{"formula": "ScLiK2I2Br4", "sg": "I4/m, No. 87", "xc": "DFT (PBEsol)", "remark": "doubtful", "average electron effective mass [m_0]": 2.21}
{"formula": "InAg2PdCo", "sg": "P3m1, No. 156", "case": "(0001)-plane biaxial strain: +0.8%", "xc": "PBEsol+SOC", "electronic DOS in a window of about ±0.2 eV centered on the Fermi energy [states/eV per atom]": 1.032, "highest spin moment of any atom [μB]": 1.864, "maximum absolute site-resolved orbital moment m_orb [μB]": 0.177}
{"formula": "Ta3NbW2Zn2", "sg": "I4mm", "xc": "hybrid DFT (HSE06)", "electronic DOS in a window of about ±0.4 eV centered on the Fermi energy [states/eV per atom]": 0.338, "polycrystalline shear modulus in the Voigt-Reuss-Hill approximation [GPa]": 101.3, "isotropic Young's modulus in the Voigt–Reuss–Hill (VRH) scheme [GPa]": 260.3, "ω_max(Γ) of the simulation cell [cm-1]": 230.1, "mixing enthalpy with respect to P4/mmm Nb2WZn and P4/mmm Ta2WZn [meV per atom]": -0.055, "νH": 0.285}
{"formula": "ZrKPO5", "sg": "C2/c, No. 15", "xc": "DFT (LDA)", "remark": "doubtful: it includes the strain energy of another functional's geometry", "ΔEf [eV atom⁻¹]": -3.07}
{"formula": "ScIrGa2", "sg": "Cmcm", "xc": "DFT (LDA)", "electronic DOS in a window of about ±0.2 eV centered on the Fermi energy [states/eV per atom]": 0.591}
{"formula": "Se5S3", "sg": "P1, No. 1", "case": "pressure: 4 GPa", "xc": "rVV10", "calculated bandgap [eV]": 0.71}
{"formula": "Ge3P4", "sg": "P-43m, No. 215", "xc": "DFT (r2SCAN)", "calculated bandgap [eV]": 0.41}
{"formula": "GaNaSiO4", "sg": "I-4, No. 82", "xc": "DFT (PBEsol)", "lowest ω_opt(Γ) (< 0 if imaginary) [cm-1]": 128.6, "relative permittivity εr (electronic contribution, averaged over directions)": 2.651, "average κL at 300 K [W/mK]": 3.494, "κ_lat ⊥ c at 300 K [W/mK]": 3.468, "c-axis lattice thermal conductivity at 300 K [W/mK]": 3.545, "mean κ_lat of the monoisotopic crystal at T = 300 K [W/mK]": 3.498}